Simulation summary

r2SCAN+rVV10 run on KCrSnS4 in Pm finished: energy separation to the next band at the valence band maximum = 0.18 eV, smallest vertical gap to the next band up among states near the conduction band edge = 0.95 eV, minimum energy spacing between the highest and second-highest valence bands near the band edge = 0.06 eV